Simulation summary

Compound; Case; Method; E_vac − EF [eV]
GeSe2SnTe2; two-dimensional (2D) nanosheet; PBE; 5.22